Calculated properties

We ran r²SCAN+rVV10 on P substituting for Si at the coincidence interface of Si-terminated CoSi2(111) with two sheets of graphene (substituting on the most open Si site, one solute atom per 1.10 nm², matched at 3:7 surface cells, rotated by 10.9°, graphene strained by 0.1% and 0.1%) (remark: not checked against measurements; an idealized interface, with no sites tried inside the graphene) and found that its energy of the segregated solute minus that of the solute on a substitutional site in bulk CoSi₂ is -0.82 eV.
We ran r²SCAN+rVV10 on MoOCl₄ adsorbed on hydroxylated α-quartz SiO₂(0001) with 9.7 geminal OH groups per nm² (undissociated, 0.70 molecules/nm²) and found that its adsorbate net charge from Bader analysis is -0.01 e and its adsorption-induced vacuum level shift is 0.16 eV.
When an H atom (of a hydroxyl; nearest O at 0.983 and 1.71 Å; its O has Zn at 1.97 Å (which has 4 O), Zn at 2.15 Å (5 O), Ga at 2.18 Å (6 O)) at interstitial H (charge -1; as a hydroxyl; nearest metals Zn at 2.5 Å, Ga at 2.6 Å, Ga at 2.6 Å, Zn at 2.7 Å and In at 3.0 Å) in amorphous InGaZnO₄ (a-InGaZnO₄) is calculated with LAK on r²SCAN geometries (remark: such values missed their lab check, which had only other elements; a learned potential made the glass; it may ionize in a larger cell; metals trap two of the electrons, and in HSE06 such forms are almost never as stable as charge +1; includes a lasting rearrangement of the glass), the ²H C_Q is 0.229 MHz and the quadrupole asymmetry parameter η is 0.02.
We ran r²SCAN molecular dynamics on a primary knock-on silicon atom in cubic Si (space group Fd3̄m) (primary knock-on atom with 4 bonds to Si, given 14.3 eV of kinetic energy along [0.84 -0.49 -1], 15° from head-on with a bonded neighbor, aimed 0.6 Å wide of the Si atom 2.3 Å ahead, one 144-atom simulation at 0 K) and found that its potential energy increase ΔU with respect to the ideal lattice after 36.8 fs is 7.27 eV, its potential energy increase ΔU with respect to the ideal lattice after 56.94 fs is 10.71 eV and its potential energy increase ΔU with respect to the ideal lattice after 84.88 fs is 11.94 eV.
When the fcc Cu(111) / bcc Mo(001) junction (lower crystal first, 9:5 ratio of surface cells, max. strain 1.1%, 16° between close-packed directions of adjacent crystals) is calculated with DFT-r2SCAN (remark: this method missed its lab check; an idealized interface; it has moments that may be an artifact), the work of adhesion between the lower Cu and the upper Mo is 3.32 J m-2.
We ran DFT-HSE06 on a vacancy–Si defect pair (V_Hf–Si_Hf) in monoclinic HfO₂ (charge -3, spin 1/2, about C1 symmetry, nucleus: Hf with 7 O at 2.02 to 2.26 Å, 3.65 Å from the atom with the most spin) (remark: the isotropic part lacks core polarization) and found that its ¹⁷⁷Hf principal hyperfine coupling constant (smallest in magnitude) is -1.59 MHz, its ¹⁷⁷Hf A-tensor eigenvalue of intermediate magnitude is -1.80 MHz and its ¹⁷⁷Hf A-tensor eigenvalue of largest magnitude is -1.84 MHz.
When a Zn atom (bonded to 4 O; 1.97 Å from the defect) at an O vacancy (charge 0; the missing O was bonded to 1 In, 1 Ga and 1 Zn; nearest metals In at 1.9 Å, Zn at 2.0 Å, Ga at 2.0 Å, Zn at 3.2 Å and Zn at 3.3 Å) in non-crystalline In–Ga–Zn oxide with [In]:[Ga]:[Zn] = 1:1:4 is calculated with DFT-r2SCAN (remark: not checked against measurements; a learned potential made the glass; it may ionize in a larger cell; with the core hole its sign may differ), the initial-state Zn 1s core-level binding energy shift relative to the Zn average in the defect-free film is 0.35 eV and the Zn 1s binding energy shift in the initial-state approximation, relative to the same atom without the defect is 0.58 eV.
When P at a symmetric tilt GB (Σ11, GB plane (332), rotation axis [11̄0]) in Mo (bcc) (interstitially segregated, 4.3 solute atoms per square nanometre) is calculated with r²SCAN + Landauer transport (remark: this method missed its lab check on pure metals' clean boundaries; the solute changed the boundary's structure; may not be converged), the ΔγGB (specific resistance change from the clean GB) is 0.335 fΩ m², the RA is 1.25 fΩ m², the electron reflection coefficient R (mean) is 60.1 % and the Landauer conductance per unit cross-sectional area is 0.4809 ×10¹⁵ S/m².
We ran harmonic transition-state theory on RPBE//rev-vdW-DF2 on RuF* dissociation to Ru* and F* on Ru(0001) at a preadsorbed B coverage of 23.6 nm⁻² (supercell area of 1.02 nm²) (remark: the surface itself rearranges; the layer rearranges into a lower form than its reference; the layer has a lower arrangement that the search missed; the search may have missed a lower arrangement of the layer; only an estimate, as no saddle converged) and found that its log10 of the backward rate constant in site⁻¹ s⁻¹ at 300 °C and unit coverages is 6.5.
When the reaction Ni(Me-amd)2* → Ni(Me-amd)* + Me-amd* on Al/Ni-terminated NiAl(110) precovered with 4.9 CN per nm² (1.64 nm² cell, Me-amd: N,N'-dimethylacetamidinate) is calculated with harmonic transition-state theory on rev-vdW-DF2 (remark: this method missed its lab check on clean surfaces' barriers; the saddle has no imaginary mode on a rigid slab; the barrier may be too low, as DFT didn't follow the whole path; may be too fast, as any rise to the separated fragments isn't counted), the log10 of the backward rate constant in site⁻¹ s⁻¹ at 300 °C and unit coverages is -2.3.
When hexagonal SiC (4H, P6₃mc) with 1.3×10²¹ Ga atoms/cm³ occupying 2.78% of the Si positions (ordered array of neutral impurities on hexagonal (h) sites, 4 nearest-neighbor C, pure host's r2SCAN lattice, local symmetry 3m, spin-orbit coupling neglected) is calculated with DFT-r2SCAN (remark: the same calculation in HSE06 missed its lab check; another form is close in energy, and other methods may prefer it), the computed energy gap change of the dopant-free host with an equal number of holes in a homogeneous neutralizing background is 0.033 eV, the optical effective mass of the undoped host with the same number of holes in a jellium background is 1.07 m₀ and the unscreened plasma energy of the undoped host at the same hole concentration with a jellium background is 1.31 eV.
We ran r²SCAN+rVV10//rev-vdW-DF2 on H₂O* + F* -> HF* + OH* on Rh (111) (remark: the same calculation in rev-vdW-DF2 missed its lab check; a lower minimum lies just before the saddle; the slab's lower magnetic state isn't used; the top lies below the separated reactants or products) and found that its ΔE‡ from the separately adsorbed reactants is 0.27 eV.
We ran HSE06 (relaxed in HSE06) on fluorine substituting for oxygen in amorphous indium gallium zinc oxide (In:Ga:Zn = 2:3:1) (O site with d(O–Ga) = 1.91 Å, d(O–Zn) = 1.95, 1.98 Å and d(O–In) = 2.20 Å in the defect-free cell, εF at CBM, μ = ½E(F₂) and ½E(O₂)) (remark: a learned potential made the glass; not checked against measurements; one site in one model; a lower form of another sort isn't counted) and found that its formation energy at charge +1 is 0.25 eV.
When the reaction N-Zr(C5H5)(NMe2)2* + NH3 → N-Zr(C5H5)(NH2)(NMe2)* + HNMe2 (co-reactant's ligand exchange; following N-H* + ZrCp(NMe2)3 → N-Zr(C5H5)(NMe2)2* + HNMe2; the grafted Zr is bonded to one NH of the surface) on β-Si3N4(0001) with 6.0 NH2 and 6.0 NH per nm² (1.50 nm² cell) is calculated with HSE06-D3(BJ)//r²SCAN+rVV10 (remark: r2SCAN+rVV10 missed its lab check on barriers), the forward reaction barrier from the adsorbed state is 0.77 eV, the TS energy vs. separated reactants is 0.45 eV, the Eb,rev referenced to the adsorbed products is 0.35 eV and the energetic span δE, max(Ej − Ei) with state j after state i, desorption included is 0.77 eV.
When SiHCl₂* → SiCl₂* + H* on the Si/Ti-terminated C54-TiSi₂(131) surface (lattice parameters a < b < c) is calculated with rev-vdW-DF2 (remark: this method missed its lab check; the barrier may be too low, as DFT didn't follow the whole path), the Ea from the adsorbed reactant is 0.69 eV.
When SiMe2(NMe2)2 adsorbed on AlN(0001), with NH2 on three in four of the top Al atoms and NH3 on the rest (undissociated, 1.00 molecules/nm²) is calculated with rev-vdW-DF2//r²SCAN+rVV10 (remark: not checked against measurements; the slab has an unscreened polarization field), the energy of adsorption, negative when adsorption is favorable is -0.50 eV.
When O-vacancy-assisted migration of O-site S in m-ZrO₂ (path: the lowest for long-range travel within one plane, charge +2) is calculated with DFT-PBEsol (remark: a rival form or path lies close; not checked against measurements), the lowest principal value of the elastic dipole difference, saddle point minus orientation-averaged ground state (positive = expansive) is -1.8 eV, the second-largest eigenvalue of the migration dipole tensor P_sad − ⟨Pgs⟩, ground state averaged over its orientations, positive sign for dilation is 3.7 eV and the largest principal value of the saddle-point elastic dipole tensor relative to the orientationally averaged ground-state dipole tensor (positive for lattice expansion) is 11.4 eV.
We ran ωB97X-D3(BJ) on gaseous Si(OMe)3(OAc)⁺ (doublet, cation of: (acetato)trimethoxysilane) and found that its ZPVE is 4.953 eV.
When silicon-doped tetragonal-phase ZrO₂ (P42/nmc), doping level 6.25% of cation sites (zero stress, one Zr₃₀Si₂O₆₄ special quasirandom structure (SQS)) is calculated with DFT-PBEsol (remark: the same calculation in r2SCAN+rVV10 missed its lab check), the total energy relative to the ferroelectric orthorhombic phase (Pca21) is -33.2 meV per formula unit.
When an O atom (of a hydroxyl; neighbours Ga at 1.83 Å (which has 4 O), Ga at 2.16 Å (4 O); H at 0.976 Å; 0.98 Å from the defect) at an O vacancy holding two H (charge +2; as one H on metal and a hydroxyl; the missing O was bonded to 3 Ga; nearest metals Ga at 2.0 Å, Ga at 2.2 Å, Ga at 2.6 Å, Ga at 3.2 Å and Ga at 3.4 Å) in amorphous InGaO_x (In/Ga = 1/5) is calculated with DFT-r2SCAN (remark: such values missed their lab check; a learned potential made the glass; the sign means little, as η is near 1), the ¹⁷O NMR quadrupolar coupling parameter C_Q is 6.91 MHz and the quadrupole asymmetry parameter η is 0.80.
When Hf₀.₅Zr₀.₅O₂ (Pbcn, SG 60) with titanium at 9.38% of cation sites (zero stress, one Zr₁₅Hf₁₄Ti₃O₆₄ special quasirandom structure (SQS)) is calculated with HSE06 on r²SCAN+rVV10 geometries (remark: not checked against measurements), the highest occupied state relative to that of the ferroelectric Pca2_1 phase (anion alignment) is -0.36 eV and the conduction band minimum relative to that of the polar Pca21 phase (aligned at the anions) is 0.18 eV.
When the reaction HfCl4 → HfCl4* (between the inhibitors) at a full inhibitor layer of aniline (bound by aniline + OH* → C6H6N* + H2O; 3.6 per nm²) on (0001) surface of wurtzite CoO bearing 5.7 bridging OH groups per square nanometre, representing cobalt native oxide (1.40 nm² surface unit cell, gas-phase pressure of 10 Pa) is calculated with transition-state theory on r²SCAN+rVV10 (remark: not checked against measurements; a lower path may exist; from a constrained structure, not a true saddle; the top may be a constrained point on the way into the layer; with estimated vibrations), the log10 of the net rate per site in s⁻¹ at 150 °C, ignoring competing reactions is -8.6, the log10 of the net rate per site in s⁻¹ at 250 °C, ignoring competing reactions is -4.4 and the log10 of the net rate per site in s⁻¹ at 350 °C, ignoring competing reactions is -1.5.
We ran B2GP-PLYP-D3(BJ)//ωB97X-D3(BJ) on gaseous MoMe(CO)2⁺ (triplet, cation of: dicarbonyl(methyl)molybdenum) (remark: the singlet is spin-contaminated, so the true gap is probably about twice this) and found that its electronic energy difference (singlet minus triplet) is 0.29 eV.
When P at the Σ7(321)[1̄11] symmetric tilt GB in bcc W (solute coverage of 1.06 nm⁻²) is calculated with RPBE (remark: the same calculation in r2SCAN missed its lab check), the lowest segregation energy E_seg,min with respect to the most stable solute site in bulk W (negative if bound) is -2.33 eV.
When W in place of one Si atom in the top plane of the Ru/Si-terminated CsCl-type RuSi(110) surface is calculated with rev-vdW-DF2, the perpendicular height of tungsten measured from the outermost atoms of the clean surface is 0.00 Å, the off-site displacement of W is 0.00 Å, the nearest-neighbor W–Ru distance is 2.61 Å, the nearest-neighbor W–Si distance is 2.81 Å, the Bader charge of the tungsten atom is 0.76 e and the greatest distance moved by a host atom is 0.18 Å.
When tetragonal Os₂LaSi₂ (space group I4/mmm) (single-crystalline, (100) top surface, in-plane current with I ⟂ [010], specularity parameter p = 0 at all surfaces) is calculated with r²SCAN + a Boltzmann size-effect model (remark: not checked against measurements; its bulk resistivity comes from a calculation that missed its lab check), the thin-film resistivity at 295 K and 5 nm thickness is 18.2 μΩ-cm, the thin-film resistivity at 295 K and 10 nm thickness is 14.9 μΩ-cm and the thin-film resistivity at 295 K and 20 nm thickness is 13.0 μΩ-cm.
When the etch step (*Ge)2(*GeCl)GeCl → the surface without it + GeCl2(g) (GeCl2 leaving, with its neighbour's Cl; once the site has reacted with 1 Cl2) on clean germanium (100) surface with buckled Ge-Ge dimers and p(2×2) periodicity (1.28 nm² supercell) is calculated with RPBE//r²SCAN+rVV10 (remark: r2SCAN+rVV10 missed its lab check on barriers; a higher saddle may lie on the way; for the first to leave a perfect terrace; it's only for a move to another site; other bonds change too; the saddle covers only part of the step; the saddle may be that of another motion), the kinetic barrier is 1.75 eV, the Ea,reverse relative to an intermediate is 0.58 eV and the highest overall barrier between any state and a later state, with the desorption step counted is 2.37 eV.
When MoCl5 adsorbed on a full inhibitor layer of hexanethiol (bound by HexSH + OH* → C6H13S* + H2O; 4.5 per nm²) on amorphous Al2O3 with 7.2 OH per nm² (1.11 nm² cell) is calculated with optB88-vdW//r²SCAN+rVV10 (remark: not checked against measurements; one patch of a glass that a learned potential made; the adsorbed precursor has a lower state, perhaps behind a barrier; the slab has a lower form), the adsorption energy for molecular (undissociated) adsorption, negative if favorable is -0.72 eV.
When a P-site vacancy in zinc-blende InP (space group F4̄3m) (total spin moment of 1 μB in the 0 charge state and 0 μB in the -1 charge state) is calculated with DFT-HSE06 (remark: one charge is never the lowest (negative U); such barriers missed their lab check, and real ones can be far lower), the classical barrier to electron trapping by the defect in charge state 0, from configuration-coordinate curves is 0.00 eV, the ΔEb for e⁻ capture (Marcus), initial charge state 0 is 0.00 eV and the hole capture barrier from Marcus theory (initial charge state -1) is 0.18 eV.
We ran HSE06 on r²SCAN+rVV10 geometries on monolayer NbOBr₂ in the NbOI₂ structure (under +4% biaxial strain, relaxed from a polar initial structure) (remark: not checked against measurements) and found that its valence band maximum relative to the vacuum above (at X) is -6.268 eV and its vacuum-aligned CBM at Y (top-side vacuum reference) is -4.221 eV.
We ran transition-state theory on PBE0-D3(BJ) on the gas-phase reaction Sn(OEt)4 → Sn(OH)(OEt)3 + C2H4 (remark: not checked against measurements) and found that its decadic logarithm of k∞ in s⁻¹ at a temperature of 200 °C is -13.5, its decadic logarithm of k∞ in s⁻¹ at a temperature of 300 °C is -8.6 and its decadic logarithm of k∞ in s⁻¹ at a temperature of 400 °C is -5.2.
We ran rev-vdW-DF2 on an ordered monolayer of the thiol C11H22S (R-SH → RS* + ½ H2, R = undec-10-enyl) on pristine Cu(111) (grafting density 4.55 molecules/nm², 1 per simulation cell) (remark: this kind of calculation missed its lab check; without the metal adatoms that real thiolates bind; such changes were mostly too negative) and found that its Φ_coated − Φ_uncoated is -0.78 eV.